r2SCAN gives a Hᵢ-Hᵢ pair in C-type yttrium sesquioxide (charge 0, C1 symmetry, atom: the defect's H nearest to Y, with 4 Y and 6 O as neighbours) (remark: the structure may be metastable in r2SCAN) a single-atom (Einstein) wavenumber (stiffest axis, with all other atoms held) of 1224 cm-1, a single-atom (Einstein) wavenumber (middle axis, with all other atoms held) of 1129 cm-1 and a single-atom (Einstein) wavenumber (softest axis, with all other atoms held) of 938 cm-1.